| Crystal | Symmetry | Case | Functional | Remark | Surface energy per unit area [J m⁻²] |
|---|---|---|---|---|---|
| SnTa$_{4}$O$_{11}$ | P2/c | (100) facet | r2SCAN meta-GGA | - | 0.49 |
| ScPd$_{2}$ | I4/mmm | (001) facet | r2SCAN meta-GGA | - | 1.39 |
| Ba$_{16}$W$_{7}$ReO$_{39}$N | Cm | (001) facet | r2SCAN meta-GGA | may be polar | 0.51 |
| NiRhAl$_{2}$ | P4/mmm | (110) facet, no spin | r2SCAN+rVV10 | - | 2.05 |
| Ga2SeS | R3m | (11-20) surface | r2SCAN+rVV10 | - | 0.88 |
| MgPtTe | F-43m | (100) surface | r2SCAN meta-GGA | - | 0.73 |
| TiTa$_{35}$InSi$_{17}$C$_{18}$ | P3m1 | (10$\bar{1}$0) facet | r2SCAN meta-GGA | - | 1.95 |
| Cd$_{2}$Ta$_{2}$O$_{7}$ | Fd$\bar{3}$m | (110) facet | r2SCAN+U | - | 1.27 |
| SiC$_{2}$H$_{3}$F$_{3}$ | Pma2 | (001) facet | r2SCAN+rVV10 | - | 0.10 |
| Ba6Pt5Te16 | C2/m | (101) surface | r2SCAN meta-GGA | may be polar | 0.39 |
| Ir$_{4}$Zn$_{3}$Ga | Im$\bar{3}$m | (211) facet | r2SCAN meta-GGA | - | 2.27 |
| ScNiAl | Pnma | (112) facet, no spin | r2SCAN meta-GGA | - | 1.71 |